{"compound": "Zn2PbSiAs4", "space_group": "I-4", "method": "strained cells' levels (r2SCAN, without spin-orbit coupling)", "electron deformation potential [eV]": 3.8}
{"compound": "K2HgSnSe4", "space_group": "I-42m", "method": "AMSET without the carriers' screening of phonons (r2SCAN's bands fitted to HSE06's, with spin-orbit coupling)", "relative contribution of polar optical phonons to electron scattering in the pure crystal at 900 K [%]": 95, "AMSET peak σS² along the most favourable axis divided by σS² along the least favourable axis at equal n-type doping and 900 K": 3.3, "AMSET-calculated best-axis power factor (PF) at 900 K, maximized over electron concentration [μW/(cm K²)]": 18.0, "electrical conductivity σ calculated with AMSET for 10¹⁹ cm⁻³ electron doping at 900 K [S/cm]": 15, "μ_e (n = 10¹⁹ cm⁻³, 900 K, AMSET) [cm²/Vs]": 9}
{"compound": "GaInCu2O4", "space_group": "P-3m1", "system": "(10-10) surface", "method": "r2SCAN", "ionization potential [eV]": 5.0}
{"compound": "PdMnF6", "space_group": "R-3", "method": "r2SCAN", "formation enthalpy [eV atom⁻¹]": -2.2}
{"compound": "Sb4PTe7", "space_group": "P-3m1", "method": "r2SCAN, for the best-conducting or the mean polarisation", "remark": "above a zero of ε1 at 0.23 eV that is too damped to count", "energy of the lowest-lying plasmon mode for the most conducting or the mean polarization [eV]": 16.77}
{"compound": "CuSc2Se", "space_group": "Cmcm", "method": "phonons alone in r2SCAN, at 300 K", "electron mean free path at 300 K [nm]": 4.5, "phonon-limited electrical resistivity at 300 K [micro-ohm cm]": 44.99}
{"compound": "CuAsTe", "space_group": "Pnma", "method": "rev-vdW-DF2", "formation enthalpy [eV atom⁻¹]": 0.0}
{"compound": "spinel Sn3N4", "method": "r2SCAN", "ρ_calc [g/cm3]": 7.42, "ΔE vs. competing phases [meV/atom]": 89, "E_coh [eV atom⁻¹]": 4.05, "experiment": "density 7.42 g/cm³ (γ, spinel)"}
{"compound": "Al4CO4", "space_group": "Cmc21", "method": "r2SCAN", "largest principal value of the r2SCAN BTE lattice thermal conductivity tensor at 300 K [W/(m K)]": 59.72}
{"compound": "VCaF5", "space_group": "C2/c", "method": "r2SCAN", "formation enthalpy [eV atom⁻¹]": -3.7}
{"compound": "BiGdO3", "space_group": "R-3", "method": "r2SCAN", "V/N [Å³ per atom]": 16}
{"compound": "AlIn3P4", "space_group": "P-43m", "method": "HSEsol", "high-frequency dielectric constant": 8.61, "min ω_opt(Γ) [cm⁻¹]": 71, "highest zone-centre vibrational frequency including the LO shift [cm⁻¹]": 431}
{"compound": "Ni2Co7", "space_group": "P-31m", "method": "r2SCAN", "maximum on-site magnetic moment [μ_B]": 2.04, "saturation magnetisation μ_0M_s [T]": 1.73, "Fermi-level spin polarization magnitude [%]": 71, "energy change from FM to the most stable non-FM ordering [meV per magnetic atom]": 103}
{"compound": "BiCaLi", "space_group": "Pnma", "method": "r2SCAN", "V/N [Å³ per atom]": 26}
{"compound": "Y2BaO2", "space_group": "I4/mmm", "method": "r2SCAN+rVV10", "ratio of the two largest principal plasma energies (smaller/larger)": 1, "total solar absorptance of a smooth, flat surface [%]": 59, "daylight transmittance at a film thickness of 10 nm [%]": 66, "plasmonic quality factor −ε_1/ε_2 at 633 nm": 0.00, "reflectance at 633 nm [%]": 29, "polarization-dependent reflectance difference (633 nm) [points]": 4}
{"compound": "Sn4NaSe5", "space_group": "I4/m", "method": "r2SCAN+rVV10", "modulus of rigidity [GPa]": 23, "E-modulus [GPa]": 61}